We ran DD-PBE0 on HSE06 geometries on Al_Si in 4H-SiC (4H polytype, charge 0, spin 1/2, on the hexagonal site of Si, about C1 symmetry, nucleus: Si with 4 C at 1.86 to 1.90 Å, 1.86 Å from the atom with the most spin) (remark: the cell is far too small for this state; sensitive to the k-mesh; rough, as it's sensitive to the k-mesh; the isotropic part lacks core polarization) and found that its isotropic ²⁹Si hyperfine coupling a is 11.6 MHz and its axial ²⁹Si hyperfine coupling b (A∥ = a + 2b) is -1.35 MHz.
When the gas-phase dissociative electron attachment e⁻ + Rh(MeCp)(C2H4) → Rh(C2H4) + MeCp⁻ is calculated with B2GP-PLYP-D3(BJ)//ωB97X-D3(BJ) (remark: not checked against measurements), the thermochemical threshold energy at 0 K is 1.89 eV.
We ran CCSD(T)//ωB97X-D3(BJ) on the gas-phase dissociative ionization e⁻ + α-terpinene → C10H15⁺ (SMILES C[C](C)C1=CC=C(C)CC1) + H + 2 e⁻ (parent molecule: 1-isopropyl-4-methyl-1,3-cyclohexadiene) and found that its thermochemical threshold energy at 0 K is 9.55 eV.
When the loss of one F atom from adsorbed Al(CH3)2F to the Ru(0001) surface, leaving Al(CH3)2* and F* is calculated with harmonic transition-state theory on rev-vdW-DF2 (remark: this method missed its lab check on barriers; only an estimate, as no saddle converged; a reactant or product has no intact minimum), the log10 of the backward rate constant in s⁻¹ (300 °C, per site at unit coverages) is 11.9.
We ran r2SCAN+rVV10 on SiPh(OMe)3 adsorbed on bare Cu(111) (non-dissociative adsorption, θ = 0.67 nm⁻²) and found that its shortest bond from adsorbate O to surface Cu is 2.33 Å, its largest change in C-O bond length on adsorption is 0.016 Å and its largest change in C-C bond length on adsorption is 0.012 Å.
When the reaction Al(C2H5)2(Cp)* → Al(C2H5)(Cp)* + C2H5* on Al-terminated γ-TiAl(110) is calculated with optB88-vdW//rev-vdW-DF2 (remark: this method puts whole depositions too far uphill), the reaction energy (each species adsorbed separately) is -0.21 eV.
When an inhibitor layer of benzotriazole (bound by benzotriazole + OH* → C6H4N3* + H2O) on a-HfO2 with a surface OH coverage of 6.7 per nm² (1.19 nm² supercell) is calculated with HSE06-D3(BJ)//r2SCAN+rVV10 (remark: r2SCAN+rVV10 missed its lab check on layers' densities and losses; one patch of a glass that a learned potential made), the saturation coverage (until sites run out or further molecules gain over 0.5 eV less than the first) is 4.2 molecules per nm².
We ran HSE06 on r2SCAN geometries on an O atom (bonded to 2 In and 2 Zn; 3.57 Å from the defect) at interstitial H (charge -1; as a hydroxyl; nearest metals Ga at 2.4 Å, Ga at 2.6 Å, Zn at 2.6 Å, In at 2.7 Å and In at 2.8 Å) in amorphous indium gallium zinc oxide with an atomic ratio of In:Ga:Zn = 5:1:3 (remark: such values missed their lab check; a learned potential made the glass; it may ionize in a larger cell; metals trap two of the electrons, and in HSE06 such forms are almost never as stable as charge +1; includes a lasting rearrangement of the glass) and found that its quadrupole coupling C_Q of ¹⁷O is 2.62 MHz.
When W2C [Pbcn] is calculated with r2SCAN+rVV10//rev-vdW-DF2 (remark: not checked against measurements), the harmonic enthalpy of formation at 298 K is -0.036 eV/atom.
We ran r2SCAN+rVV10 on one Ir atom on suspended single-layer 1H-WS2 with one O substituting for S on the upper side (remark: not checked against measurements) and found that its barrier to pass through the sheet from where it lands (from above) is 2.99 eV and its barrier to pass through the sheet from where it lands (from below) is 3.52 eV.
When HfO2:Zr in the polar orthorhombic phase at 25% cation substitution, the dopants filling adjacent (100) cation planes in turn (fully relaxed Hf24Zr8O64 supercell) is calculated with HSE06, the lattice constant a is 5.250 Å, the lattice constant b is 5.040 Å and the lattice constant c is 5.067 Å.
When initially clean Ag(100) after adsorption of 3.0 Br atoms per nm² (1.33 nm² surface cell) is calculated with RPBE//r2SCAN+rVV10 (remark: r2SCAN+rVV10 missed its lab check on level shifts), the work function is 4.80 eV and the change in work function from the unmodified surface is 0.75 eV.
We ran BEEF-vdW on rev-vdW-DF2 geometries on an ordered monolayer of the phosphonic acid C10H6F17O3P (R-PO(OH)2 → RPO3H* + H*, R = 1H,1H,2H,2H-perfluorodecyl, H* on a surface anion) on clean monoclinic ZrO2(-111) (2.25 molecules/nm², 1 per cell) (remark: this kind of calculation missed its lab check; such changes were mostly too negative; protons moved, so the layer isn't quite the equation's product) and found that its change in work function on coating (the step in the vacuum level, with no band bending) is 0.29 eV.
We ran r2SCAN+rVV10 on the reaction Si-O + NH3 → Si-NH2 + H-O of one molecule with one Si-O bond in non-crystalline silicon oxycarbide containing 9 atom % C but no H (simulation cell Si42C10O64) (one site chosen for a low-lying TS, d(Si–O) = 1.67 Å, ∠Si–O–Si = 158°, 4 O on the attacked Si, 2 Si on the leaving O) (remark: barely checked against measurements; the glass is a bond-switching model; probably about 0.2 eV too low, to judge by coupled cluster on molecules) and found that its transition-state energy (relative to the free gas and the empty glass) is -0.41 eV.
We ran r2SCAN+rVV10 on La-doped wurtzite GaN with La on 16.7% of cation sites (film orientation (0001), +2% biaxial strain, Ga40La8N48 simulation cell, one quasi-random structure) (remark: not checked against measurements) and found that its static permittivity perpendicular to c (at fixed strain) is 13.41 and its static permittivity along c (at fixed strain) is 14.72.
We ran r2SCAN+rVV10 on one Ni atom on free-standing monolayer 1H-WS2 with O in place of one S of the upper face (where it lands from above) and found that its Bader charge of Ni is 0.44 e, its Hirshfeld moment of Ni is 0.00 μB, its net spin moment is 0 μB, its shortest Ni-S distance is 2.08 Å and its shortest Ni-W distance is 2.44 Å.
We ran PBE0-D3(BJ)//ωB97X-D3(BJ) on gaseous SiFBr (name: bromofluorosilylene) (remark: not checked against measurements) and found that its vertical electron affinity is 0.83 eV, its adiabatic electron affinity is 1.06 eV and its anion vertical detachment energy is 1.28 eV.
When a surface O atom (bonded to Si, and to Al of the adsorbate; 0.3 Å below the adsorbate-free surface's top heavy atom) beside the adsorbed product of the step O-AlMe(OiPr)* + H2O → O-Al(OH)(OiPr)* + CH4 (earlier: AlMe2(OiPr) monomer binds at O-H and loses Me as CH4) on (101) surface of α-cristobalite SiO2 with a single-silanol density of 4.9 nm⁻² (θ = 0.61 nm⁻²) is calculated with r2SCAN on r2SCAN+rVV10 geometries (remark: the product may have lower forms), the Bader charge of O (ground state) is -1.62 e and the Bader charge of O (with the core hole, counting its charge) is -0.88 e.
When S_N in hexagonal GaN is calculated with DD-RSH-CAM, the distance from the S atom to its nearest neighbour, Ga (charge +1) is 2.25 Å and the displacement of the S atom from the lattice site (charge +1) is 0.05 Å.
We ran HISS on interstitial H near the interface of amorphous HfO2 on amorphous SiO2 (2.1 Å into the amorphous SiO2 from interface 1, bonded to 1 O at charge +1, bonded to 1 Hf + 1 Si at charge -1, Fermi level at the VBM of amorphous HfO2, against H2 molecules) (remark: one site in one model; not converged with the cell's size; its depth differs with its charge; not checked against measurements) and found that its formation energy (charge -1) is 4.99 eV.
When the reaction MoCp(CO)2(NO)(g) + 2 O3(g) → Mo(s) + 3 CO2(g) + HCN(g) + 3 CO(g) + 2 H2(g) is calculated with ωB97M-V with measured sublimation enthalpies (remark: this method missed its lab check), the reaction enthalpy at 298 K is -16.19 eV.
We ran PBEsol on r2SCAN+rVV10 geometries on anatase TiO2 with 1 Hf for Ti in 8 formula units ((101) film at 0% biaxial strain, space group P-42m, the ideal anatase cell's axes) (remark: not checked against measurements) and found that its mean Born effective charge of O along a is -3.19 e, its mean Born effective charge of O along b is -3.19 e and its mean Born effective charge of O along c is -2.79 e.
We ran ωB97M-V//r2SCAN+rVV10 on the reaction Zr* + 4 F* + 2 SiI4(g) → Zr vacancy + ZrF2I2(g) + 2 SiFI3(g) at a top Zr atom (originally bonded to 6 F) on β-phase ZrF4(100) (1.54 nm² surface cell) (remark: r2SCAN+rVV10 missed its lab check on which materials etch) and found that its overall reaction energy per atom removed is 3.05 eV.
When a Zn atom (bonded to 5 O; to 4 O without the defect; 2.55 Å from the defect) at interstitial H (charge +1; as a hydroxyl; nearest metals Zn at 2.5 Å, Zn at 2.5 Å, Zn at 2.7 Å, Zn at 2.9 Å and Zn at 3.2 Å) in amorphous gallium-zinc oxide (1:2 Ga:Zn) is calculated with LAK on r2SCAN geometries (remark: such values missed their lab check; a learned potential made the glass; includes a lasting rearrangement of the glass), the quadrupole coupling C_Q of ⁶⁷Zn is -18.9 MHz.